First-principles data

According to WC, cubic hafnium(IV) oxide has an effective mass of electrons of 0.79 mₑ.
According to GFN1-xTB (tight binding), willemite-II trisilicon tetranitride (space group I-43d) (+1.5% uniaxial strain along [001]) has an effective mass of electrons of 0.76 mₑ. As measured, Si3N4 (amorphous) has an electron mass of 0.5 m_e (film, approximate value).
At the PBE level, a sheet of Pt4SeS7 (+2% biaxial strain in its plane) shows an effective mass of electrons of 0.53 mₑ.
At the rev-vdW-DF2 level, dilithium metasilicate (space group Cmc21) shows an effective mass of electrons of 0.54 mₑ.
According to r2SCAN, brannerite-type zinc metavanadate (-3.6% uniaxial strain along [010], other dimensions held) (remark: doubtful) has an effective mass of electrons of 1.52 mₑ.
According to PBE, PbMg2SSe2 (space group P-3m1) has an effective mass of electrons of 0.33 mₑ.
According to GFN1-xTB (tight binding), ordered W0.5Mo0.5SSe (space group Pm) (+3% biaxial strain in the (001) plane) (remark: doubtful: it relaxed to a cell whose proportions differ from the given one's by over 8%) has an effective mass of electrons of 0.74 mₑ.
At the LDA level, ordered NaBr0.75Cl0.25 (space group Pm-3m) (-1% biaxial strain in the (001) plane) shows an effective mass of electrons of 0.31 mₑ.
According to r2SCAN, sodium zinc orthosilicate (space group Pc) (+2.4% biaxial strain in the (001) plane, other dimensions held) has an effective mass of electrons of 0.43 mₑ.
At the PBEsol level, ordered Ba0.5Ca0.5HfO3 (space group Pm) (+0.75% uniaxial strain along [010]) shows an effective mass of electrons of 0.55 mₑ.
At the RPBE level, ordered In0.5Al0.5P0.75As0.25 (space group R3m) (-1.2% biaxial strain in the (0001) plane) shows an effective mass of electrons of 0.28 mₑ.
At the PBEsol level, Mg2CdCaTe4 (space group Cm) shows an effective mass of electrons of 0.18 mₑ.
At the RPBE level, ordered Pb2MgSe2Te0.5S0.5 (space group Amm2) shows an effective mass of electrons of 0.22 mₑ.
At the r2SCAN level, ordered Sn0.25Ge0.75Se (space group Pm) shows an effective mass of electrons of 0.23 mₑ.
At the LDA level, BNT (space group P4/mmm) shows an effective mass of electrons of 0.67 mₑ.
At the PBEsol level, K3TaNb2O9 (space group P4mm) (+3% shear strain between [110] and [001]) (remark: doubtful: the cells may differ in a second way, such as a distortion that only some of them made, so their differences needn't come from the stated change) shows an effective mass of electrons of 0.53 mₑ.
According to PBE, ordered Ge0.75Si0.25O2 (space group C2) (+1.6% biaxial strain in the (010) plane) has an effective mass of electrons of 0.53 mₑ.
At the r2SCAN+D3(BJ) level, ordered MoS0.5Se1.5 (space group Pmn21) (-1.6% biaxial strain in the (001) plane) (remark: doubtful) shows an effective mass of electrons of 0.53 mₑ.
According to PBE, Ag2PdBr4 (space group P4/mmm) (on the lattice of K2PdBr4) has an effective mass of electrons of 0.33 mₑ.
According to PBEsol, paraelectric lithium metaniobate (remark: doubtful) has an effective mass of electrons of 0.58 mₑ.
According to r2SCAN, Ba2LaTaO6 (space group R-3) (+1.5% biaxial strain in the (0001) plane) has an effective mass of electrons of 0.79 mₑ.
At the PBEsol level, Ge5SiN8 (space group Pm) (-1% uniaxial strain along [010]) shows an effective mass of electrons of 0.29 mₑ.
At the PBE level, Mg3Zn3SSe5 (space group Cm) shows an effective mass of electrons of 0.14 mₑ.
According to PBEsol, In2Ga3Al3N8 (space group Pm) (-0.5% biaxial strain in the (100) plane) has an effective mass of electrons of 0.18 mₑ.
According to LDA, H4ScNF4 (space group I4/mcm) (at 4 GPa) has an effective mass of electrons of 0.57 mₑ.
According to r2SCAN+rVV10, Hf3SnS8 (space group P-3m1) has an effective mass of electrons of 0.54 mₑ.
At the r2SCAN level, Si6Ge5Sn (space group P3m1) shows an effective mass of electrons of 0.28 mₑ.
At the PBEsol level, BaSrZrPbO6 (space group F-43m) shows an effective mass of electrons of 0.38 mₑ.
According to PBEsol, a sheet of MoSTe (+2% uniaxial strain along a shortest lattice vector, other dimensions held) has an effective mass of electrons of 0.66 mₑ.
At the LDA level, InSc3O6 (space group Cm) shows an effective mass of electrons of 0.74 mₑ.
According to LDA, ordered Hg0.5Zn0.5S (space group Cm) (+1.5% uniaxial strain along [010]) has an effective mass of electrons of 0.08 mₑ.
According to r2SCAN, LaYTa2O8 (space group C2) (remark: doubtful) has an effective mass of electrons of 1.34 mₑ.